First-principles data

AsSeBr in P6$_3$mc, hexagonal by rev-vdW-DF2 (remark: doubtful) => lattice thermal conductivity along the c axis at 300 K 0.727 W/(m K)
HfHgS2 in P3m1 by PET-OMat-S (machine-learned potential) => volume 29.3 Å³ per atom